{"formula": "Rh2Sn3Pb", "sg": "Fmm2, no. 42", "xc": "r2SCAN+rVV10", "density of states N(E) averaged over approximately EF ± 0.2 eV [states/eV per atom]": 0.388}
{"formula": "Rh2Ni3", "sg": "Immm, no. 71", "case": "(001) plane strained biaxially by -1.5%", "xc": "GGA-PBEsol", "density of states N(E) averaged over approximately EF ± 0.2 eV [states/eV per atom]": 1.879, "degree of spin polarisation around EF [%]": -2.43, "energy relative to the unstrained structure [meV atom⁻¹]": 6.930, "average in-plane stress (σxx + σyy)/2 (tensile > 0) [GPa]": -6.115}
{"formula": "bcc plutonium", "xc": "GGA-PBEsol", "remark": "not the ground state", "density of states N(E) averaged over approximately EF ± 0.2 eV [states/eV per atom]": 5.489, "average Fermi velocity [10⁵ m/s]": 1.543, "degree of spin polarisation around EF [%]": 81.92, "Hill-averaged shear modulus GH [GPa]": 9.11, "Hill-averaged Young's modulus [GPa]": 25.70, "maximum local spin moment [μB]": 5.217, "experiment": "Pu (P21/m): Young's modulus 96.5 GPa (cast); Pu (monoclinic, P21/m): shear modulus 43 GPa"}
{"formula": "Ta4N5", "sg": "I4/m, no. 87", "case": "under uniaxial strain of -4.5% in the [100] direction", "xc": "GGA-PBEsol", "density of states N(E) averaged over approximately EF ± 0.2 eV [states/eV per atom]": 0.177, "energy relative to the unstrained structure [meV atom⁻¹]": 41.59, "tension-positive uniaxial stress [GPa]": -27.34}
{"formula": "GdPd2Si2", "sg": "I4/mmm, no. 139", "case": "uniaxially strained by -4.5% along [001], zero transverse strain", "xc": "HSE03", "density of states N(E) averaged over approximately EF ± 0.2 eV [states/eV per atom]": 0.337, "degree of spin polarisation around EF [%]": -2.83, "maximum local spin moment [μB]": 7.096}
{"formula": "SrAgO2", "sg": "Cmmm, no. 65", "xc": "HLE17", "density of states N(E) averaged over approximately EF ± 0.2 eV [states/eV per atom]": 0.272}
{"formula": "Ir2TiGa", "sg": "Fm-3m, no. 225", "xc": "DFT-LDA", "density of states N(E) averaged over approximately EF ± 0.2 eV [states/eV per atom]": 1.346, "average Fermi velocity [10⁵ m/s]": 1.876}
{"formula": "Yb3InC", "sg": "Pm-3m, no. 221", "xc": "BEEF-vdW", "density of states N(E) averaged over approximately EF ± 0.2 eV [states/eV per atom]": 1.522}
{"formula": "A15 niobium-tin", "sg": "Pm-3n, no. 223", "case": "(110) plane strained biaxially by -2%", "xc": "optB86b-vdW", "remark": "doubtful: the cells may differ in a second way, such as a distortion that only some of them made, so their differences needn't come from the stated change", "density of states N(E) averaged over approximately EF ± 0.2 eV [states/eV per atom]": 1.250}
{"formula": "Al5N2Sb3", "sg": "Cm", "case": "on the lattice of Ga5N2Sb3", "xc": "GGA-PBEsol", "density of states N(E) averaged over approximately EF ± 0.2 eV [states/eV per atom]": 0.159}
{"formula": "Nb3MoRu2", "sg": "P4/mmm, no. 123", "xc": "GGA-PBEsol", "remark": "doubtful", "density of states N(E) averaged over approximately EF ± 0.2 eV [states/eV per atom]": 0.773}
{"formula": "Li7Cu", "sg": "Fmmm", "xc": "DFT-LDA", "density of states N(E) averaged over approximately EF ± 0.2 eV [states/eV per atom]": 0.451}
{"formula": "ScAgSi2", "sg": "P4/nmm", "xc": "OFR2", "density of states N(E) averaged over approximately EF ± 0.2 eV [states/eV per atom]": 0.452}
{"formula": "TiZnAl", "sg": "P63/mmc", "xc": "GGA-PBEsol", "remark": "doubtful", "density of states N(E) averaged over approximately EF ± 0.2 eV [states/eV per atom]": 0.509}
{"formula": "ReCo2Si", "sg": "Fm-3m, no. 225", "xc": "DFT-LDA", "density of states N(E) averaged over approximately EF ± 0.2 eV [states/eV per atom]": 1.676, "average Fermi velocity [10⁵ m/s]": 1.943, "degree of spin polarisation around EF [%]": -27.32, "maximum local spin moment [μB]": 0.345}
{"formula": "Ir7Ag", "sg": "Fm-3m, no. 225", "xc": "LDA (VWN)", "density of states N(E) averaged over approximately EF ± 0.2 eV [states/eV per atom]": 1.360}
{"formula": "Sc2CoAs", "sg": "Amm2, no. 38", "case": "(010) plane strained biaxially by -2.4%", "xc": "WC", "density of states N(E) averaged over approximately EF ± 0.2 eV [states/eV per atom]": 0.809, "average Fermi velocity [10⁵ m/s]": 2.288}
{"formula": "VCo", "sg": "Pm-3m, no. 221", "case": "under uniaxial strain of +1.5% in the [111] direction", "xc": "HSE", "density of states N(E) averaged over approximately EF ± 0.2 eV [states/eV per atom]": 0.252, "degree of spin polarisation around EF [%]": 60.68, "maximum local spin moment [μB]": 1.806}
{"formula": "VIr4Pd3", "sg": "I4/mmm, no. 139", "xc": "HSEsol", "density of states N(E) averaged over approximately EF ± 0.2 eV [states/eV per atom]": 0.594}
{"formula": "TiMo2S2Se4", "sg": "P3m1, no. 156", "xc": "r2SCAN+rVV10", "density of states N(E) averaged over approximately EF ± 0.2 eV [states/eV per atom]": 0.264}
{"formula": "ScPt5Sb", "sg": "P4/mmm", "case": "+2.4% uniaxial strain along [100]", "xc": "OFR2", "density of states N(E) averaged over approximately EF ± 0.2 eV [states/eV per atom]": 0.160, "energy relative to the unstrained structure [meV atom⁻¹]": 4.881, "tension-positive uniaxial stress [GPa]": 3.902}
{"formula": "distorted 1T-niobium ditelluride", "xc": "rSCAN", "density of states N(E) averaged over approximately EF ± 0.2 eV [states/eV per atom]": 0.414}
{"formula": "Pd4Ag5", "sg": "C2/m, no. 12", "xc": "MS0", "density of states N(E) averaged over approximately EF ± 0.2 eV [states/eV per atom]": 0.379}
{"formula": "Cu3Au-type VPt3", "xc": "r²SCAN", "density of states N(E) averaged over approximately EF ± 0.2 eV [states/eV per atom]": 0.934, "average Fermi velocity [10⁵ m/s]": 2.953, "degree of spin polarisation around EF [%]": 61.44, "Hill-averaged shear modulus GH [GPa]": 117.0, "Hill-averaged Young's modulus [GPa]": 303.7, "second-order elastic constant C11 [GPa]": 367.4}
{"formula": "TiFe4Zn", "sg": "F-43m, no. 216", "case": "(110) plane strained biaxially by +0.8%", "xc": "GGA-PBEsol", "remark": "doubtful", "density of states N(E) averaged over approximately EF ± 0.2 eV [states/eV per atom]": 0.636, "degree of spin polarisation around EF [%]": 9.97, "maximum local spin moment [μB]": 1.610, "energy relative to the unstrained structure [meV atom⁻¹]": 1.451, "average in-plane stress (σxx + σyy)/2 (tensile > 0) [GPa]": 2.862}
{"formula": "WNb", "sg": "Cmme, no. 67", "xc": "AM05", "density of states N(E) averaged over approximately EF ± 0.2 eV [states/eV per atom]": 0.674, "average Fermi velocity [10⁵ m/s]": 5.965}
{"formula": "Ag3Sn", "sg": "P6_3/mmc, no. 194", "xc": "r2SCAN-L", "density of states N(E) averaged over approximately EF ± 0.2 eV [states/eV per atom]": 0.271, "E − E(Pmmn) [meV atom⁻¹]": 6.42}
{"formula": "Ni4Cu3", "sg": "I4/mmm", "case": "+1.5% biaxial strain in the (001) plane", "xc": "GGA-PBEsol", "density of states N(E) averaged over approximately EF ± 0.2 eV [states/eV per atom]": 1.231, "degree of spin polarisation around EF [%]": -65.11, "maximum local spin moment [μB]": 0.455, "energy relative to the unstrained structure [meV atom⁻¹]": 3.038, "average in-plane stress (σxx + σyy)/2 (tensile > 0) [GPa]": 2.815}
{"formula": "YFeIn", "sg": "C2/m, no. 12", "xc": "DFT-LDA", "density of states N(E) averaged over approximately EF ± 0.2 eV [states/eV per atom]": 0.767, "degree of spin polarisation around EF [%]": 24.18, "maximum local spin moment [μB]": 0.530}
{"formula": "TiCuAg3Al", "sg": "Amm2, no. 38", "xc": "PBEsol+SOC", "density of states N(E) averaged over approximately EF ± 0.2 eV [states/eV per atom]": 0.371}
{"formula": "Ti2MoGe6", "sg": "C222, no. 21", "case": "(001) plane strained biaxially by +1%", "xc": "TASK", "density of states N(E) averaged over approximately EF ± 0.2 eV [states/eV per atom]": 0.283}
{"formula": "TaW2C2", "sg": "P6_3/mmc, no. 194", "xc": "GGA-PBEsol", "density of states N(E) averaged over approximately EF ± 0.2 eV [states/eV per atom]": 0.521}